PBEsol+D3(BJ) run on AlGa3Sb4 [Cm], -1.2% isotropic strain within the (001) plane finished: volume = 27.9 Å³/atom
MACE-MPA-0+D3(BJ) (machine-learned potential) run on GeN8Si5 [Pm], -3.6% isotropic strain within the (001) plane finished: volume = 10.2 Å³/atom
PBE run on AsBiN2Sr6 [Fm-3m] finished: volume = 28.0 Å³/atom
PBE run on BrClCs2 [P4/mmm] finished: volume = 39.8 Å³/atom
r2SCAN run on Al3NP2 [I-4m2] finished: volume = 16.5 Å³/atom
PBEsol run on MoN6Ta5 [P-6m2], -1.2% isotropic strain within the (0001) plane finished: volume = 10.3 Å³/atom
SevenNet-0 (machine-learned potential) run on B5PSm [P4mm], +1.2% uniaxial strain parallel to [001] finished: volume = 11.7 Å³/atom
PET-OMat-S (machine-learned potential) run on TlAl2CAs [P4mm], +2% biaxial strain in the (001) plane finished: volume = 21.5 Å³/atom